[DFT (PBEsol)] Hg6S2Te3Se (#1): polycrystalline transverse sound velocity = 1.342 km s⁻¹, elastic-constant Debye temperature TD = 144.6 K